DFT results

When the ZnSnO2(001) surface (P-1, #2) (4.4 Å thin film) is calculated with PBEsol, the avg. NN distance rNN is 1.957 Å, the film thickness t from the outermost nuclear positions is 3.690 Å and the minimum interatomic distance is 1.899 Å. When the (11-20) surface of 4H-Ag (P63/mmc) (7.2 Å film) is calculated with r2SCAN, the avg. NN distance rNN is 2.807 Å, the film thickness t from the outermost nuclear positions is 5.609 Å and the minimum interatomic distance is 2.789 Å. We ran r2SCAN on the (010) surface of WGeAs (C2/m) (4.9 Å film) and found that its avg. NN distance rNN is 2.516 Å, its film thickness t from the outermost nuclear positions is 3.694 Å and its minimum interatomic distance is 2.377 Å. When the NbSeI(001) surface (F-43m, #216) (10.7 Å thin film) is calculated with r2SCAN, the avg. NN distance rNN is 2.667 Å, the film thickness t from the outermost nuclear positions is 8.609 Å and the minimum interatomic distance is 2.454 Å. We ran PBEsol on the Al4Co5Cr(101) surface (P4/mmm, #123) (11.1 Å thin film) and found that its avg. NN distance rNN is 2.394 Å, its film thickness t from the outermost nuclear positions is 10.37 Å and its minimum interatomic distance is 2.252 Å. We ran r2SCAN on the (11-20) surface of Ta2TiSiC4 (P3m1) (8.2 Å film) and found that its avg. NN distance rNN is 1.947 Å, its film thickness t from the outermost nuclear positions is 6.825 Å and its minimum interatomic distance is 1.793 Å. When a thin film exposing the (110) face of In5AgMg4 (approximately 9 Å thick, with Cd on the outermost In sites) is calculated with PBEsol, the avg. NN distance rNN is 3.035 Å and the vertical height h between the lowest and highest atoms is 6.975 Å. We ran r2SCAN on the BiSc2O(100) surface (P4/nmm, #129) (10.5 Å thin film) and found that its avg. NN distance rNN is 2.328 Å, its film thickness t from the outermost nuclear positions is 8.916 Å and its minimum interatomic distance is 2.025 Å. When the Ga2CuAsTe2(100) surface (I-4m2, #119) (6.2 Å thin film) is calculated with r2SCAN, the avg. NN distance rNN is 2.512 Å, the film thickness t from the outermost nuclear positions is 4.814 Å and the minimum interatomic distance is 2.431 Å. We ran r2SCAN on the Sc2NS(11-20) surface (P63/mmc, #194) (5.0 Å thin film) and found that its avg. NN distance rNN is 2.243 Å, its film thickness t from the outermost nuclear positions is 4.033 Å and its minimum interatomic distance is 2.099 Å. We ran PBEsol on the (001) surface of RbO3 (P21/c) (11.2 Å film) and found that its avg. NN distance rNN is 1.714 Å, its film thickness t from the outermost nuclear positions is 10.23 Å and its minimum interatomic distance is 1.315 Å. When the IrN2(010) surface (P21/c, #14) (9.8 Å thin film) is calculated with r2SCAN, the avg. NN distance rNN is 1.597 Å, the film thickness t from the outermost nuclear positions is 8.262 Å and the minimum interatomic distance is 1.345 Å.